| crystal | space group | functional | H$_2$ dissociation barrier starting from the gas-phase molecule at the r2SCAN level [eV] | r2SCAN transition-state energy for H$_2$ dissociation [eV] | dissociative chemisorption energy of H$_2$ with fragments on neighbouring sites at the r²SCAN level [eV] |
|---|---|---|---|---|---|
| Ga$_2$Ti$_4$N$_3$ (0001) surface | R$\bar{3}$m, rhombohedral | r2SCAN meta-GGA | 0.51 | 0.51 | -0.71 |